Formula, Space group, System, Functional, Remark, Result
monoclinic zirconium oxide, "P21/c, #14", "V_O-Si_Zr complex, charge -1, spin 1/2, on the O site with 3 Zr at a mean 2.09 Å, about C1 symmetry, nucleus: Zr with 6 O at 2.03 to 2.20 Å, 3.45 Å from the atom with the most spin", PBEsol on HSE06 geometries, -, ⁹¹Zr quadrupole coupling constant CQ -66.4 MHz; Voronoi atomic spin population ρ 0.041 electrons
N2H4* decomposition to 2 NH2* on the (321) surface of molybdenum already carrying 2.4 cyclopentadienyl (Cp) groups per square nanometer, -, in-plane cell area 1.67 nm², optB88-vdW//rev-vdW-DF2, not checked against measurements; the layer rearranges into a lower form than its reference; the layer has a lower arrangement that the search missed, ΔE of reaction with adsorbates at infinite separation -3.20 eV
non-crystalline In-Ga oxide of metal composition In:Ga = 3:1, -, "In atom (bonded to 6 O; 3.92 Å from the defect) at an O vacancy holding one H (charge +1; as H on metal; the missing O was bonded to 3 In and 1 Ga; nearest metals In at 2.0 Å, In at 2.1 Å, Ga at 2.1 Å, In at 2.7 Å and Ga at 3.7 Å)", DFT (r2SCAN), "not checked against measurements; a learned potential made the glass; without the cell's charged background, about 0.2 eV higher per unit of positive charge; with the core hole its sign may differ", "In 1s binding energy shift without final-state effects, relative to the In average in the defect-free film 0.39 eV; defect-induced initial-state shift in the In 1s binding energy of the same atom 0.00 eV"
substitutional fluorine impurity (F_O) in an amorphous oxide of In and Ga in the atomic ratio 1:2, -, at an O position whose bonds measured 1.94 and 1.97 Å to Ga and 2.19 Å to In before the defect was introduced, hybrid DFT (HSE06), a learned potential made the glass; not checked against measurements; one site in one model, "Fermi level, counted upwards from the conduction band minimum, at which the ion takes two electrons and parts into a neutral O vacancy and a distant ion (charge +1) 0.90 eV"